Within DFT-LDA, cubic rocksalt (B1) Al0.75Sc0.25N with calcium and hafnium substituting 8.33% and 8.33% of the cations, respectively (zero stress, one Al28Sc12Hf4Ca4N48 special quasirandom structure (SQS)) (remark: not checked against measurements) is found to have a cell parameter a of 4.257 angstrom.
Within r2SCAN+rVV10, AlN with dual cation substitution by Mg (16.7%) and Zr (16.7%) in the layered-hexagonal (h-BN-type) phase, layers held planar (epitaxially strained to the (0001) plane of the wurtzite phase at -1% biaxial strain, single Al32Mg8Zr8N48 SQS) (remark: not checked against measurements) is found to have a cell parameter a of 3.211 angstrom and a cell parameter c of 4.599 angstrom.